Calculations on an O atom (neighbours Ga at 1.82 Å (which has 3 O), Ga at 1.85 Å (4 O), Zn at 1.97 Å (4 O); 2.85 Å from the defect) at an O vacancy (charge +1; the missing O was bonded to 1 In, 1 Ga and 1 Zn; nearest metals Ga at 1.7 Å, Zn at 2.1 Å, In at 2.4 Å, Zn at 3.0 Å and Ga at 3.5 Å) in amorphous InGaZnO4 with HSE06 on r2SCAN geometries (remark: a learned potential made the glass; this form is never the stable one in HSE06) yield a s-orbital spin population in the atom's PAW sphere of 0.005 electrons and a n_p↑ − n_p↓ within the atomic PAW sphere of 0.045 electrons.